When ZnEt2 adsorbed on hydroxylated monoclinic HfO2(001), with 7.6 bridging OH per nm² (undissociated, 0.95 molecules/nm²) is calculated with r²SCAN+rVV10, the sum of the net atomic Bader charges over the adsorbate is -0.02 e and the vacuum energy level shift on adsorption is 0.14 eV.